[LAK on r²SCAN geometries] amorphous Ga-Zn oxide (Ga:Zn = 5:1), O atom (bonded to 3 Ga; 3.75 Å from the defect) at an O vacancy holding two H (charge 0; as two H on metals; the missing O was bonded to 3 Ga; nearest metals Ga at 1.7 Å, Ga at 1.9 Å, Ga at 2.1 Å, Zn at 2.9 Å and Ga at 3.0 Å) (remark: such values missed their lab check; a learned potential made the glass): oxygen-17 quadrupolar coupling C_Q = 4.88 MHz
[LAK on r²SCAN geometries] amorphous InGaZnO4 of low density (5.24 g/cm³), O atom (bonded to 2 In and 1 Zn; 3.86 Å from the defect) at an O vacancy (charge +2; the missing O was bonded to 1 In, 1 Ga and 1 Zn; nearest metals Ga at 2.4 Å, In at 2.5 Å, Zn at 2.6 Å, Ga at 2.8 Å and Zn at 3.3 Å) (remark: such values missed their lab check; a learned potential made the glass): oxygen-17 quadrupolar coupling C_Q = 5.11 MHz
[HSE06 on r²SCAN geometries] amorphous 2:1:2 indium-gallium-zinc oxide, O atom (bonded to 2 In, 1 Ga and 1 Zn; 3.35 Å from the defect) at an O vacancy with one H 3.5 Å away (charge -1; as H on metal; the missing O was bonded to 2 In and 1 Zn; the metals nearest to the vacant site are In at 1.6 Å, Zn at 1.7 Å, Zn at 1.8 Å, In at 3.6 Å and Zn at 4.0 Å) (remark: such values missed their lab check; a learned potential made the glass; metals trap two of the electrons, and in HSE06 such forms are almost never as stable as charge +1): oxygen-17 quadrupolar coupling C_Q = 2.49 MHz
[LAK on r²SCAN geometries] amorphous In-Ga oxide (In:Ga = 1:1), O atom (bonded to 2 In and 1 Ga; 3.79 Å from the defect) at interstitial H (charge +1; as a hydroxyl; nearest metals In at 2.5 Å, Ga at 2.5 Å, Ga at 2.7 Å, Ga at 3.1 Å and Ga at 3.1 Å) (remark: such values missed their lab check; a learned potential made the glass; includes a lasting rearrangement of the glass): oxygen-17 quadrupolar coupling C_Q = 4.45 MHz
[LAK on r²SCAN geometries] a-In-Zn-O (cation ratio In:Zn = 1:1), O atom (bonded to 2 In and 2 Zn; 3.25 Å from the defect) at interstitial H (charge -1; as a hydroxyl; nearest metals In at 2.5 Å, In at 2.5 Å, In at 2.7 Å, Zn at 2.8 Å and In at 2.9 Å) (remark: such values missed their lab check; a learned potential made the glass; it may ionize in a larger cell; metals trap two of the electrons, and in HSE06 such forms are almost never as stable as charge +1): oxygen-17 quadrupolar coupling C_Q = 2.29 MHz
[r2SCAN] amorphous In-Ga-Zn oxide (In:Ga:Zn = 10:1:1), O atom (neighbours In at 2.16 Å (which has 6 O), In at 2.16 Å (6 O), In at 2.18 Å (6 O), In at 2.19 Å (5 O); 3.65 Å from the defect) at an O vacancy (charge +2; the missing O was bonded to 2 In and 1 Ga; nearest metals Ga at 2.1 Å, In at 2.4 Å, In at 2.4 Å, Zn at 2.9 Å and In at 3.5 Å) (remark: such values missed their lab check; a learned potential made the glass): oxygen-17 quadrupolar coupling C_Q = 0.53 MHz, quadrupole asymmetry parameter η = 0.12
[r2SCAN] amorphous 1:4:1 indium-gallium-zinc oxide, O atom (bonded to 1 In and 2 Ga; 2.63 Å from the defect) at interstitial H (charge -1; as H on metal; nearest metals Ga at 1.7 Å, Zn at 1.8 Å, Ga at 2.8 Å, Ga at 3.0 Å and Ga at 3.1 Å) (remark: such values missed their lab check; a learned potential made the glass; usually not the lowest form at this charge): oxygen-17 quadrupolar coupling C_Q = 6.08 MHz, quadrupole asymmetry parameter η = 0.41
[LAK on r²SCAN geometries] amorphous 1:1:2 indium-gallium-zinc oxide, O atom (bonded to 2 In and 2 Zn; 2.52 Å from the defect) at an O vacancy holding one H (charge -1; as H on metal; the missing O was bonded to 1 In and 3 Zn; nearest metals Zn at 1.7 Å, In at 1.8 Å, Zn at 2.2 Å, Zn at 2.5 Å and Zn at 3.5 Å) (remark: such values missed their lab check; a learned potential made the glass; it may ionize in a larger cell; metals trap two of the electrons, and in HSE06 such forms are almost never as stable as charge +1): oxygen-17 quadrupolar coupling C_Q = 2.60 MHz
[HSE06 on r²SCAN geometries] non-crystalline Ga2O3, O atom (bonded to 3 Ga at 1.83 to 1.89 Å) (the 2nd highest in coupling of 3 such), undefected host, quenched structure no. 6 (remark: such values missed their lab check; a learned potential made the glass): oxygen-17 quadrupolar coupling C_Q = 6.47 MHz
[r2SCAN] amorphous Ga-Zn oxide (Ga:Zn = 1:5), O atom (bonded to 4 Zn; 3.03 Å from the defect) at interstitial H (charge +1; as a hydroxyl; nearest metals Zn at 2.4 Å, Zn at 2.4 Å, Zn at 2.5 Å, Zn at 2.5 Å and Zn at 2.7 Å) (remark: such values missed their lab check; a learned potential made the glass): oxygen-17 quadrupolar coupling C_Q = 2.65 MHz, quadrupole asymmetry parameter η = 0.84
[HSE06 on r²SCAN geometries] amorphous In2O3, O atom (bonded to 4 In; 3.73 Å from the defect) at an O vacancy (charge +2; the missing O was bonded to 3 In; nearest metals In at 2.3 Å, In at 2.3 Å, In at 2.6 Å, In at 3.0 Å and In at 3.5 Å) (remark: such values missed their lab check; a learned potential made the glass; includes a lasting rearrangement of the glass): oxygen-17 quadrupolar coupling C_Q = -1.98 MHz
[HSE06 on r²SCAN geometries] a-Ga-Zn-O (cation ratio Ga:Zn = 2:1), O atom (bonded to 2 Ga and 1 Zn; 2.77 Å from the defect) at interstitial H (charge -1; as a hydroxyl; nearest metals Ga at 2.4 Å, Zn at 2.7 Å, Ga at 2.8 Å, Ga at 3.0 Å and Ga at 3.0 Å) (remark: such values missed their lab check; a learned potential made the glass; metals trap two of the electrons): oxygen-17 quadrupolar coupling C_Q = 3.66 MHz
[HSE06 on r²SCAN geometries] amorphous 2:1:3 indium-gallium-zinc oxide, O atom (bonded to 2 In and 1 Zn; 3.27 Å from the defect) at an O vacancy holding one H (charge +1; as H on metal; the missing O was bonded to 4 In; nearest metals In at 2.1 Å, In at 2.2 Å, In at 2.4 Å, In at 2.7 Å and Zn at 3.0 Å) (remark: such values missed their lab check; a learned potential made the glass): oxygen-17 quadrupolar coupling C_Q = 4.81 MHz
[LAK on r²SCAN geometries] a-In-Ga-O (cation ratio In:Ga = 3:1), O atom (bonded to 2 In and 1 Ga; 2.57 Å from the defect) (the higher in coupling of 2 such) at interstitial H (charge +1; as a hydroxyl; nearest metals In at 2.7 Å, In at 2.7 Å, In at 2.8 Å, Ga at 3.1 Å and In at 3.5 Å) (remark: such values missed their lab check; a learned potential made the glass): oxygen-17 quadrupolar coupling C_Q = 5.74 MHz
[LAK on r²SCAN geometries] a-In-Zn-O (cation ratio In:Zn = 5:1), O atom (bonded to 4 In; 3.96 Å from the defect) at two interstitial H from a split H2 (charge 0; as one H on metal and a hydroxyl; the metals nearest to either H are In at 1.8 Å, Zn at 2.3 Å, In at 2.6 Å, In at 2.8 Å and In at 3.2 Å) (remark: such values missed their lab check; a learned potential made the glass): oxygen-17 quadrupolar coupling C_Q = 1.66 MHz
[r2SCAN] amorphous In-Ga-Zn oxide (In:Ga:Zn = 2:3:1), O atom (bonded to 1 In and 2 Ga at 1.82 to 2.32 Å), defect-free, quenched sample 5 (remark: such values missed their lab check; a learned potential made the glass): oxygen-17 quadrupolar coupling C_Q = 5.63 MHz, quadrupole asymmetry parameter η = 0.56